Sc10BC [C2/m]
functional: PET-MAD-S 1.6 (machine-learned potential)
volume: 22.1 Å3/atom

Cu3SbTe4 [Pmn2_1], tin-for-antimony substitution, site fraction 1/4
functional: DFT (LDA)
density of states N(E) averaged over approximately EF ± 0.4 eV: 0.410 states/eV per atom

Cs2MgBr4 [I4/mmm]
functional: MS1
formation energy: -1.85 eV atom⁻¹

rock-salt CoO [Fm-3m]
functional: DFT-PBEsol
remark: doubtful
spin polarisation in the vicinity of the Fermi level: -65.58 %
single-crystal elastic constant C11: 197.7 GPa
single-crystal elastic constant C12: 142.1 GPa
measured: C11 256 GPa, C12 144 GPa

MgTeO4 [F-43m]
functional: DFT-PBEsol
median of the energy distribution of optical transitions: 8.234 eV

Rh2NiAl [P4/mmm], neutral interstitial nitrogen, supercell of 32 atoms
functional: DFT-r2SCAN
maximum atomic displacement in the host lattice: 0.216 Å

bismuth platinate (Bi2Pt2O7) [Fd-3m], chromium-for-platinum substitution, site fraction 1/8
functional: DFT-PBEsol
remark: doubtful: the moment doesn't fit the electron count, so bands are partly filled on this k-mesh
theoretical largest Eg near the Fermi energy: 0.421 eV
theoretical highest occupied to lowest unoccupied eigenvalue gap: 0.000 eV

Fe2Co4CGe2, (101) film, about 12 Å thick ({111} on the underlying cubic axes), with Ir for the outermost Co
functional: DFT-PBEsol
average nearest-neighbor distance: 2.003 Å
height difference Δz between the highest and lowest atoms: 11.48 Å
substituent–host NN distance in the slab: 2.043 Å